First-principles data

- tetragonal BaMnSb2 (I4/mmm), under an applied pressure of 8 GPa: r2SCAN net magnetic moment μ 0.0 μB per atom